Task: estimate the r2SCAN+rVV10 result for sodium- and indium-codoped wurtzite ZnO, with 16.7% and 16.7% of cation sites occupied, respectively (fully relaxed Zn32Na8In8O48 supercell, one special quasi-random structure) (remark: the gap is narrow, which makes responses unsure).
Answer: (Z*_11 + Z*_22)/2 of Zn, mean, with axis 3 along c 2.08 e, mean Born dynamical charge of Zn along [0001] or [001] (c axis) 2.10 e, (Z*_11 + Z*_22)/2 of Na, mean, with axis 3 along c 0.99 e, mean Born dynamical charge of Na along [0001] or [001] (c axis) 1.04 e, (Z*_11 + Z*_22)/2 of In, mean, with axis 3 along c 2.89 e and mean Born dynamical charge of In along [0001] or [001] (c axis) 3.08 e